DFT results

NdNi3C in Pm-3m, at 4.5 GPa / DFT-PBEsol / lattice constant a 3.932 Å / density 9.078 g/cm³ / mean distance to the nearest neighbour 2.129 Å / shortest distance from Nd to its first shell of neighbours 2.780 Å / longest distance from Nd to its first shell of neighbours 2.780 Å / change in volume -2.479 %